Calculated properties

We ran r²SCAN on Sr$_{5}$C$_{2}$Te in Cm, No. 8 and found that its formation energy per atom is -0.51 eV atom⁻¹.
When Pt$_{8}$ReO$_{32}$PS$_{6}$ in P$\bar{4}$, No. 81 is calculated with r²SCAN, the mean atomic volume is 13.9 Å³ per atom.